Computed values

We ran LDA on Ca2MnNi3As4 (space group C222, no. 21) and found that its average DOS within approximately ±0.4 eV of the Fermi level is 0.495 states/eV per atom, its spin polarization around the Fermi energy is 5.28 % and its maximum site-projected spin moment is 3.515 μ_B.
When YAgSSe (space group R-3m) is calculated with r2SCAN+D3(BJ), the atomic volume is 22.9 A^3/atom.
When a Pt substitutional on Pd in Hf2PdAg3 (space group P4mm, no. 99) (1 in 4) is calculated with GGA-PBEsol, the energy of substitution is -0.60 eV.
We ran r²SCAN on BaBi4O6Cl2 (space group I4/mmm, no. 139) and found that its average DOS within approximately ±0.4 eV of the Fermi level is 0.116 states/eV per atom.
When a Ba7GaBi2O2(001) slab (space group I4/mmm, no. 139) (14.4 Å film) is calculated with optPBE-vdW, the workfunction is 2.74 eV.
We ran HSE06 on a NbPt2Pd6(100) slab (space group C2/m, no. 12) (11.1 Å film) and found that its workfunction is 4.74 eV.
We ran GGA-PBEsol on the (100) surface of CoSn2 (space group I4/mcm) (6.3 Å film) and found that its workfunction is 4.18 eV.
When a (110) slab of MnCoPtGa (about 8 Å thick, with Ni for the outermost Co) is calculated with HSE06, the average DOS within approximately ±0.2 eV of the Fermi level is 0.251 states/eV per atom, the spin polarization around the Fermi energy is -6.19 % and the maximum site-projected spin moment is 4.318 μ_B.
We ran r²SCAN on Mg4As3 (space group I-43d, no. 220) and found that its a-axis lattice constant is 8.155 Å.
When a vanadium substitutional on W in WCr (space group Pm-3m, no. 221) (25% V) is calculated with mBEEF, the average DOS within approximately ±0.4 eV of the Fermi level is 0.538 states/eV per atom.
We ran GGA-PBEsol on a Sn substitutional on Al (site 1 of 2) in Al2TaNbO8 (space group Cm, no. 8) (1 in 8) (remark: doubtful) and found that its net μ_spin per cell is 0.331 μ_B and its maximum site-projected spin moment is 0.044 μ_B.
We ran r²SCAN on a Ta substitutional on Zr (site 1 of 2) in Zr4ZnGaC2 (space group P-6m2, no. 187) (1 in 16) and found that its energy of substitution is 0.13 eV.
We ran r2SCAN+D3(BJ)-ATM on a Sn substitutional on As (site 1 of 2) in In2Al2PAs3 (space group Amm2, no. 38) (1 in 12) and found that its energy of substitution is 2.21 eV.
We ran HSE06 on a (110) film of MgC2 (about 14 Å thick, with Ge for the outermost C) and found that its computed E_g is 2.32 eV.
We ran MACE-MPA-0 (machine-learned potential) on a BaMgCuAs2(100) slab (space group I-4m2, no. 119) (6.3 Å film) and found that its E_surf is 0.63 J/m².
When the (010) surface of La3PtCu (space group C2/m) (8.1 Å film) is calculated with r2SCAN+D3(BJ)-ATM, the E_surf is 1.15 J/m².
When an Y3Pt2AgIn3(10-10) slab (space group P-62m, no. 189) (13.3 Å film) is calculated with WC, the average DOS within approximately ±0.2 eV of the Fermi level is 0.667 states/eV per atom.
We ran GGA-PBEsol on a Mo substitutional on Pd in TaPd (space group P4/nmm, no. 129) (1 in 16) and found that its energy of substitution is 1.51 eV.
We ran GGA-PBEsol on an InGa2P3(100) slab (space group C2/m, no. 12) (17.9 Å film) and found that its ionization potential (IP) is 4.58 eV.
When LaNiRuGe2 (space group I-4m2, no. 119) is calculated with SevenNet-l3i5 (machine-learned potential), the C44 is 38.02 GPa, the isotropic Poisson ratio (VRH) is 0.359, the polycrystalline longitudinal sound velocity is 4.319 km/s, the aggregate shear-wave velocity V_S is 2.026 km/s and the Debye temperature derived from elastic moduli is 257.0 K.
We ran HSE03 on La3SnO (space group R-3m, no. 166) and found that its average DOS within approximately ±0.4 eV of the Fermi level is 0.786 states/eV per atom.
We ran GGA-PBEsol on a barium cobaltite(100) slab (space group Cmcm, no. 63) (5.7 Å film) (remark: doubtful) and found that its workfunction is 3.47 eV.
When a S substitutional on I (site 2 of 2) in EuLaI4 (space group C2/c, no. 15) (1 in 16) is calculated with HSE06 (remark: doubtful), the average DOS within approximately ±0.4 eV of the Fermi level is 0.069 states/eV per atom and the spin polarization around the Fermi energy is 2.98 %.
When Li substituting for In in alpha′-Ag3In (space group Pm-3m) (1 in 8) is calculated with MACE-MPA-0 (machine-learned potential), the energy of substitution is -0.49 eV.
We ran r²SCAN on a Mg2SeTe(10-10) slab (space group R-3m, no. 166) (10.4 Å film) and found that its E_vac − E_CBM is 3.68 eV.
When a Nb7Fe6(10-11) slab (space group R-3m, no. 166) (12.6 Å film) is calculated with r²SCAN, the computed E_g is 0.00 eV.
When ScTaGa (space group P4/nmm) is calculated with r²SCAN, the a-axis lattice constant is 3.926 Å, the c-axis length is 7.526 Å, the density is 8.466 g/cm³, the average nearest-neighbor distance is 2.806 Å and the shortest nearest-neighbor distance is 2.776 Å.
We ran optPBE-vdW on an I substitutional on Te in TiSTe (space group P2/m, no. 10) (1 in 8) (remark: doubtful: it includes the strain energy of another functional's geometry) and found that its energy of substitution is -0.62 eV.
When a Ga3NP2(100) slab (space group I-4m2, no. 119) (3.6 Å film) is calculated with r²SCAN, the E_surf is 0.65 J/m².
When a UGeTe(100) slab (space group I4/mmm, no. 139) (4.1 Å film) is calculated with LDA, the average DOS within approximately ±0.2 eV of the Fermi level is 3.370 states/eV per atom, the spin polarization around the Fermi energy is 86.31 % and the maximum site-projected spin moment is 1.859 μ_B.
We ran HSE12s on a neutral missing In atom (next to 6 In, 7 La and 1 Y) in La5YIn6 (space group C2/m, no. 12) (24-atom cell) and found that its average DOS within approximately ±0.4 eV of the Fermi level is 0.611 states/eV per atom.
When a MgYNi2Si2(11-20) slab (space group P-3m1, no. 164) (6.0 Å film) is calculated with r²SCAN, the average DOS within approximately ±0.2 eV of the Fermi level is 0.598 states/eV per atom.